- gaseous SiH2(NHtBu), name: (tert-butylamido)dihydridosilicon: ωB97M-V without VV10//ωB97X-D3(BJ) magnitude of the dipole moment 1.81 D
- Si(001)-(2×1):H, neutral C atom on Si's site, periodic surface cell, 2.36 nm²: HSE06-D3(BJ)//r2SCAN+rVV10 (remark: r2SCAN+rVV10 missed its lab check) E_seg, 9th → 1st (outermost) layer (negative if favorable) -1.01 eV, E_seg, 9th → 2nd layer (negative if favorable) -0.51 eV, energy change on moving the atom from the ninth to the third layer, between dimer rows 0.44 eV, E_seg, 9th → 3rd layer, under a dimer row (negative if favorable) -0.62 eV, segregation energy from the ninth to the fourth atomic layer (between the dimer rows), negative if favourable 0.29 eV, E(layer 4, under a dimer row) − E(layer 9) -0.46 eV
- Ag in place of one Al atom in the top plane of the Al/Rh-terminated RhAl(110) surface: r2SCAN+rVV10 on rescaled rev-vdW-DF2 geometries (remark: the same calculation in rev-vdW-DF2 missed its lab check on pure metals) formation energy of substitutional Ag on the Al site (referenced to the elemental solids) 2.07 eV, impurity segregation energy, E(this site) − E(same site type 4.3 Å deep) -0.95 eV
- AlH2(acac)(ads) on Ir(111), acac: acetylacetonate: detailed balance with unit sticking on RPBE//rev-vdW-DF2 (remark: the same calculation in rev-vdW-DF2 missed its lab check on binding energies; a bond is so stretched that an adsorbate may be little more than its pieces) log₁₀ of the desorption rate coefficient in s⁻¹ at 200 °C -10.3, log₁₀ of the desorption rate coefficient in s⁻¹ at 300 °C -5.4, log₁₀ of the desorption rate coefficient in s⁻¹ at 400 °C -2.1
- B-substituted AlN in the layered hexagonal phase, kept flat, with B at 20.8% cation-site occupancy, zero external stress, random alloy modelled by one Al38B10N48 SQS: GGA-PBEsol (remark: not checked against measurements) energy difference from the wurtzite phase, E − E_wurtzite 301.6 meV per formula unit
- Mo(110) (clean surface), reaction PhNMe2 → C8H10N* + H* (by C-H scission; PhNMe2 = N,N-dimethylaniline), simulation cell cross-section 1.12 nm²: rev-vdW-DF2//r2SCAN+rVV10 (remark: r2SCAN+rVV10 missed its lab check on barriers) activation barrier relative to the adsorbed state 0.88 eV, transition-state energy relative to the separated reactants -2.34 eV
- Sn-substituted beta-Ga2O3 (C2/m, Ga-site fraction 1.67%, dopant concentration 6.3×10²⁰ cm⁻³), ordered neutral dopants, site CN = 6 (O neighbors), undoped-host lattice (r2SCAN), site sym. m, w/o SOC: LAK on r2SCAN geometries (remark: the same calculation in HSE06 missed its lab check) Fermi level with the valence band maximum set to zero 4.020 eV, doping-induced increase in optical bandgap 0.783 eV, electron Drude effective mass 0.394 mₑ, unscreened plasma frequency 1.49 eV
- unsupported (110) nanosheet comprising 3 cationic layers of c-ZrO2 (Fm-3m), both faces clean, not allowed to lower its symmetry: r2SCAN+rVV10 (remark: this method missed its lab check; keeps its phase only while its symmetry is held) surface relaxation of the metal-layer spacing d_1,2 compared with the bulk crystal (first layer outermost, mean of both surfaces) -9.1 %